Within AM05, Li2BiAsO6 (No. 146) (remark: doubtful: it includes the strain energy of another functional's geometry) is found to have a mixing enthalpy with respect to R-3 LiAsO3 and R-3 LiBiO3 of 14.27 meV per atom.